First-principles data

| formula | space group | method | volume [Å³ per atom] |
|---|---|---|---|
| Co2Ni7Pt2 | C2/m | DFT (r2SCAN) | 12 |